Computed values

Formula & Case & Functional & Remark & Result \\
\hline
clean Si(001)-2×1 with +3.0% in-plane biaxial strain & reaction Te (adatom) + Si (top layer) → Te (top layer) + Si (adatom) (an adatom's exchange into the top layer), 2.51 nm² surface cell & transition-state theory on RPBE//r2SCAN+rVV10 & not checked against measurements; a bare dimer is flat rather than buckled in some state; its electronic state is in doubt; on this stretched face a flat dimer may be lower & log10 of the rate constant of crossing the barrier in s⁻¹ (from the start of the path, 400 °C) 2.6; log10 of the rate constant of crossing the barrier in s⁻¹ (from the start of the path, 600 °C) 5.0; log10 of the rate constant of crossing the barrier in s⁻¹ (from the start of the path, 800 °C) 6.5; log10 of the rate constant of crossing the barrier in s⁻¹ (from the start of the path, 1000 °C) 7.5 \\
Ti-site Y in amorphous Ti42C17N41 & unweighted average over sites & RPBE on r2SCAN geometries & not checked against measurements; a learned potential made the glass; some hops differ from the host atom's; some hops end in hardly any well; sites were chosen for an easy hop of the host's atom & activation energy of the vacancy hop relative to Ti's own (barrier difference less binding) -1.59 eV \\
aqueous cleavage of the Si-N bond of Si(OPO(OH)2)(OH)2-NHSiH3 (a cluster model of nitride in phosphoric acid) by H3PO4 & explicit solvation by 3 further H2O, 1 mol dm⁻³ etchant, by an associative mechanism & r2SCAN-D4/SMD//B3LYP-D4 & this method missed its lab check; ωB97M-V's Si-N barriers are far below those from measured etch rates & Gibbs energy barrier at 25 °C (largest rise from the reactants or any minimum reached first) 25.4 kJ/mol; log10 of the Eyring rate per bond in s⁻¹ (25 °C, 1 mol/L of etchant) 8.3 \\
Si(110), with one H on each top Si atom & SiH3Cl adsorbed, 1.25 nm² cell, gas at 10 Pa & transition-state theory on HSE06-D3(BJ)//r2SCAN+rVV10 & not checked against measurements & log10 of the equilibrium fractional coverage by the intact molecule, ignoring reactions (250 °C) -8.5 \\